When cubic F6PbZr [Fm-3m] is calculated with LDA, the B_0 is 57 GPa.

When orthorhombic Au3Cu3Hf3TiZr2 [Cmm2] is calculated with SevenNet-0 (machine-learned potential), the B_0 is 127 GPa.

When tetragonal Au2CoSc3 [P4/mmm] is calculated with PBEsol, the B_0 is 119 GPa.

When rhombohedral AsCuSSi [R3m] is calculated with PET-OMAD-S (machine-learned potential), the B_0 is 82 GPa.

When orthorhombic MgSnZnZr [Pmmm] is calculated with PBEsol, the B_0 is 87 GPa.

We ran MACE-MPA-0 (machine-learned potential) on orthorhombic AlSSeSn [Ima2] and found that its B_0 is 35 GPa.

When tetragonal CuLiO4Sr2 [P4/mmm] is calculated with SG4, the B_0 is 99 GPa.

When rhombohedral Au2SbZn [R3m] is calculated with PBEsol, the B_0 is 96 GPa.